Computed values

- Co2B [I4/mcm, No. 140], vanadium-on-Co substitution, 1-in-16 replacement: DFT-PBEsol density of states within about 0.4 eV of the Fermi level 1.018 states/eV per atom, spin polarisation near the Fermi level -37.42 %, net spin moment of the cell 11.54 μB, largest spin moment on one atom 1.276 μB
- β-Li3TaO4 [C2/c, No. 15], Re-on-Ta substitution (Re_Ta), 1-in-4 replacement: GW (G0W0@r2SCAN) theoretical gap between filled and empty levels 2.463 eV